gas-phase electron-impact dissociative ionization PHCl + e⁻ → H⁺ + PCl + 2e⁻ by r2SCAN-D4//ωB97X-D3(BJ) (remark: not checked against measurements) → thermochemical threshold energy at 0 K 16.59 eV
dissociative electron attachment to gas-phase Mn(OH)(CO)₃ forming OH⁻ and Mn(CO)₃ by PBE0-D3(BJ)//ωB97X-D3(BJ) (remark: not checked against measurements; the double hybrid and the other functionals disagree) → thermochemical threshold energy at 0 K 2.32 eV
gas-phase dissociative ionization e⁻ + GeH2MeCl → GeH2Cl + CH3⁺ + 2 e⁻ by PBE0-D3(BJ)//ωB97X-D3(BJ) (remark: not checked against measurements) → thermochemical threshold energy at 0 K 13.29 eV
gas-phase dissociative electron attachment e⁻ + AlMe2Et → AlMeEt⁻ + CH3 by B2GP-PLYP-D3(BJ)//ωB97X-D3(BJ) (remark: not checked against measurements) → thermochemical threshold energy at 0 K 2.58 eV
gas-phase dissociative ionization e⁻ + Hf(OiPr)2 → Hf(OiPr)⁺ + OiPr + 2 e⁻ by PBE0-D3(BJ)//ωB97X-D3(BJ) (remark: not checked against measurements) → thermochemical threshold energy at 0 K 11.02 eV
electron-induced heterolytic cleavage BiCl<sub>2</sub> → BiCl⁺ + Cl⁻ in the gas phase by PBE0-D3(BJ)//ωB97X-D3(BJ) (remark: not checked against measurements) → thermochemical threshold energy at 0 K 7.48 eV
gas-phase electron–C<sub>2</sub>F<sub>5</sub>Cl collision process yielding the CF<sub>2</sub>ClCF<sub>2</sub>⁺ fragment ion, a neutral F atom and 2 free electrons, parent molecule: chloropentafluoroethane by ωB97M-V//ωB97X-D3(BJ) → thermochemical threshold energy at 0 K 14.17 eV
the gas-phase dissociative electron attachment e⁻ + SiHFCl2 → SiFCl2⁻ + H by ωB97M-V//ωB97X-D3(BJ) (remark: not checked against measurements) → thermochemical threshold energy at 0 K 1.12 eV
gas-phase ion-pair formation e⁻ + Htfac → tfac⁺ (rearranged) + H⁻ + e⁻, parent molecule: trifluoroacetylacetone (enol), tfac: the neutral radical of the trifluoroacetylacetonato ligand by ωB97M-V//ωB97X-D3(BJ) (remark: not checked against measurements) → thermochemical threshold energy at 0 K 12.13 eV
the gas-phase dissociative ionization e⁻ + TaOF3 → TaOF2⁺ + F + 2 e⁻ by PBE0-D3(BJ)//ωB97X-D3(BJ) (remark: not checked against measurements) → thermochemical threshold energy at 0 K 15.41 eV
the gas-phase dissociative ionization e⁻ + CrOCl4 → CrOCl3 + Cl⁺ + 2 e⁻ by ωB97M-V//ωB97X-D3(BJ) (remark: not checked against measurements; spin-contaminated) → thermochemical threshold energy at 0 K 13.54 eV
electron-impact fragmentation of CH<sub>2</sub>CN gas into the anion CH<sub>2</sub>C⁻ and the atomic cation N⁺, parent molecule: cyanomethyl radical by B2GP-PLYP-D3(BJ)//ωB97X-D3(BJ) (remark: not checked against measurements) → thermochemical threshold energy at 0 K 20.46 eV
polar dissociation of an isolated BCl(NH<sub>2</sub>)<sub>2</sub> molecule to BCl(NH<sub>2</sub>)⁺ and NH<sub>2</sub>⁻ by electron impact by B2GP-PLYP-D3(BJ)//ωB97X-D3(BJ) (remark: not checked against measurements) → thermochemical threshold energy at 0 K 11.60 eV
gas-phase ion-pair formation e⁻ + GaF3(OMe2) → GaF2(OMe2)⁺ + F⁻ + e⁻ by ωB97M-V//ωB97X-D3(BJ) (remark: not checked against measurements) → thermochemical threshold energy at 0 K 9.24 eV
reaction Ru(CO)(PH<sub>3</sub>)(g) + e⁻ → Ru(CO)⁺(g) + PH<sub>3</sub>(g) + 2e⁻ by PBE0-D3(BJ)//ωB97X-D3(BJ) (remark: not checked against measurements; a ground state's spin is unsure) → thermochemical threshold energy at 0 K 8.94 eV
gas-phase dissociative electron attachment e⁻ + NHMe → CH2=NH + H⁻, parent molecule: methylaminyl radical by CCSD(T)//ωB97X-D3(BJ) (remark: not checked against measurements) → thermochemical threshold energy at 0 K 0.55 eV